Simulation summary

When F substituting for Te next to a Cd vacancy in cubic CdTe (ground-state configuration in each charge state) is calculated with HSE06 (remark: not checked against measurements), the transition level above valence band (+1/-1) is 0.35 eV, the pressure coefficient of the transition level's height above the valence band (+1/-1) is -80 meV/GPa and the pressure coefficient of the transition level's depth below the conduction band (+1/-1) is 166 meV/GPa.